compound & case & method & remark & result \\
\hline
Zr transport along the Σ11 (113)/[1-10] symmetric tilt grain boundary in face-centred cubic Al & - & PBEsol & the same calculation in r2SCAN missed its lab check & energy of substitutional Zr above the most favourable Zr configuration there 0.00 eV; energy of the Zr–vacancy pair on the Al lattice sites above the Zr ground-state configuration there 0.68 eV \\
Zr interface diffusion at the Rh(111) ∥ α-quartz SiO2(0001) CSL interface (O-terminated) & commensurate 13:4 interface supercell, rotated 13.9°, SiO2 strained -1.5%/-1.5% & RPBE & the same calculation in r2SCAN missed its lab check; an idealized interface & energy of substitutional Zr above the most favourable Zr configuration there 0.00 eV \\